First-principles data

## Ag3BiTe4 (space group C2/m), (110) surface
r²SCAN+rVV10 results
specific surface energy: 0.42 J m⁻²

## cubic TiMoIr6(110) surface (space group No. 225)
r2SCAN results
specific surface energy: 3.26 J m⁻²

## PbSb2O6-type calcium metaantimonate(11-22) surface
r²SCAN+rVV10 results
specific surface energy: 1.33 J m⁻²

## monoclinic K2Hf3Se6(130) surface (space group No. 12)
r2SCAN results
specific surface energy: 0.40 J m⁻²

## LuPt2Cu3 (space group R3m), (10-14) surface
r²SCAN+rVV10 results
specific surface energy: 2.01 J m⁻²

## orthorhombic SrMnSi2(150) surface (space group No. 63)
r2SCAN results
specific surface energy: 0.77 J m⁻²

## orthorhombic La2Pd5Cu5(011) surface (space group No. 65)
r2SCAN results
specific surface energy: 1.47 J m⁻²

## hexagonal GdNi2Al3(0001) surface (space group No. 191)
r2SCAN results
specific surface energy: 1.76 J m⁻²

## orthorhombic Rh6AgGa5(001) surface (space group No. 65)
r2SCAN results
specific surface energy: 1.78 J m⁻²

## stannite Cu2HgGeTe4(001) surface
r²SCAN+rVV10 results
specific surface energy: 0.46 J m⁻²

## ScCo3C (space group Pm-3m), (211) surface
r²SCAN+rVV10 results
specific surface energy: 2.79 J m⁻²

## Sc3As2Se (space group Immm), (103) surface
r²SCAN+rVV10 results
specific surface energy: 0.85 J m⁻²